{"formula": "Ga2Ge3Sc3", "sg": "I4cm, tetragonal", "xc": "DFT (r2SCAN)", "calculated Eg [eV]": 0.0}
{"formula": "Ga12Pt7Sr2", "sg": "P-6, hexagonal", "xc": "BEEF-vdW", "calculated Eg [eV]": 0.0}
{"formula": "Ti2SbS6", "sg": "C2/m", "xc": "r2SCAN+rVV10", "calculated Eg [eV]": 0.0}
{"formula": "O32OsZr15", "sg": "P1, triclinic", "xc": "hybrid DFT (HSE06)", "calculated Eg [eV]": 2.1}
{"formula": "Ag3Sn2Si3P6", "sg": "I-43m", "xc": "hybrid DFT (HSE06)", "calculated Eg [eV]": 0.5}
{"formula": "F48Ir7Mg8V", "sg": "R-3, rhombohedral", "xc": "hybrid DFT (HSE06)", "calculated Eg [eV]": 2.1}
{"formula": "Pt2Ag", "sg": "Pnma", "xc": "DFT (r2SCAN)", "calculated Eg [eV]": 0.0}
{"formula": "Mg2Te3Zn", "sg": "Cc, monoclinic", "xc": "G0W0 with spin-orbit coupling", "calculated Eg [eV]": 3.3}
{"formula": "AcOSn", "sg": "P4/nmm, tetragonal", "xc": "rev-vdW-DF2", "calculated Eg [eV]": 0.0}
{"formula": "NdLuO3", "sg": "Pnma", "xc": "hybrid DFT (HSE06)", "remark": "4f levels left out", "calculated Eg [eV]": 6.2}
{"formula": "B4C", "sg": "Cm, monoclinic", "xc": "DD-RSH-CAM", "calculated Eg [eV]": 4.0, "experiment": "B4C (icosahedral, R-3m): band gap = 2.0 eV"}
{"formula": "Ag16Ca7LaTe16", "sg": "P-3m1, trigonal", "xc": "HSEsol", "calculated Eg [eV]": 0.0}
{"formula": "Nd2Zr2O7", "sg": "Fd-3m", "xc": "hybrid DFT (HSE06)", "remark": "4f levels left out", "calculated Eg [eV]": 5.1}
{"formula": "Ag2GeHgSTe3", "sg": "Cm, monoclinic", "xc": "HSEsol", "calculated Eg [eV]": 0.5}
{"formula": "NdRbS2", "sg": "R-3m, rhombohedral", "xc": "hybrid DFT (HSE06)", "remark": "4f levels left out", "calculated Eg [eV]": 3.2}
{"formula": "Ca7MgMo8O32", "sg": "I-4, tetragonal", "xc": "r2SCANh", "calculated Eg [eV]": 4.6}
{"formula": "Cu2PbS4Si", "sg": "P3221, trigonal", "xc": "hybrid DFT (HSE06)", "calculated Eg [eV]": 2.3, "experiment": "Cu2PbS4Si (α, trigonal): band gap = 1.69 eV"}
{"formula": "Mg2O3Zn", "sg": "P-3m1, trigonal", "xc": "hybrid DFT (HSE06)", "calculated Eg [eV]": 5.0}
{"formula": "AlGa2Sb3", "sg": "I-4m2, tetragonal", "xc": "an optimally tuned hybrid with spin-orbit coupling", "calculated Eg [eV]": 0.9}
{"formula": "Ca5N6Si2", "sg": "C2/m, monoclinic", "xc": "GW (G₀W₀@r2SCAN)", "calculated Eg [eV]": 4.3}
{"formula": "Cu5Ge2S7", "sg": "C2", "xc": "hybrid DFT (HSE06)", "calculated Eg [eV]": 0.0}
{"formula": "PPdSc", "sg": "Pnma, orthorhombic", "xc": "DFT (r2SCAN)", "calculated Eg [eV]": 0.0}
{"formula": "Ir2S7", "sg": "P21/m, monoclinic", "xc": "hybrid DFT (HSE06)", "calculated Eg [eV]": 1.9}
{"formula": "AgAlMg2Te4", "sg": "I-42m, tetragonal", "xc": "DD-RSH-CAM with spin-orbit coupling", "calculated Eg [eV]": 3.0}